r²SCAN+rVV10 gives C28H30O2S2 (space group P-1, #2) an electron mass (at 4° from the normal to the bc plane) of 0.82 m_e and an electron mass (at 3° from b) of 2.4 m_e.
r2SCAN gives La3NiN (space group Pnma) an electrons per atom (filled shells, N 2p) of 3.9 and a band centre from the Fermi level (filled shells, N 2p) of -2.79 eV.
r²SCAN+rVV10 gives Ba4Rh (space group Cmmm, #65) a nearest neighbours (Ba–Rh) of 2.96 Å.
r²SCAN+U predicts that Cs2TlNi2F7 (space group I4/mmm, #139) has an electrons per atom (filled shells, Ni 3d) of 8.1, a band centre from the valence band top (filled shells, Ni 3d) of -2.43 eV, an electrons per atom (filled shells, F 2p) of 5.7 and a band centre from the valence band top (filled shells, F 2p) of -2.94 eV.